PdNi3 [Pmmn], (100) surface, 4.1 Å film by DFT-LDA -> magnetic moment 0.60 μB per atom
alpha-NiS(11-20) slab, slab thickness = 3.4 Å by DFT (PBEsol) -> density of states within about 0.4 eV of the Fermi level 1.028 states/eV per atom
B2AlAsSb2 [P3m1, No. 156], neutral interstitial As, 24-site supercell, all Δμ = 0 relative to the elemental phases by PBE+D2 (remark: doubtful: it includes the strain energy of another functional's geometry) -> formation energy 3.57 eV
BN, Si replacing B in a sheet, 6.25% Si doping by DFT-LDA -> electron affinity 3.23 eV
AlNiCoRu [F-43m, No. 216], neutral Al vacancy defect, 32-site supercell, all Δμ = 0 relative to the elemental phases by DFT (PBEsol) -> formation energy 3.37 eV
SnSrN2(100) slab [P4/nmm, No. 129], slab thickness = 6.0 Å by HSE03 -> theoretical smallest direct gap 0.260 eV
Cr2FeS4 [I41/amd, No. 141], Ti replacing Cr, site fraction 1/8 by DFT-LDA -> density of states within about 0.4 eV of the Fermi level 0.659 states/eV per atom, spin polarisation near the Fermi level 60.66 %, net spin moment of the cell 5.861 μB, largest spin moment on one atom 2.751 μB
TiHfGe2Si2(110) slab [F222, No. 22], slab thickness = 6.5 Å by DFT (PBE) -> surface energy 1.50 J/m²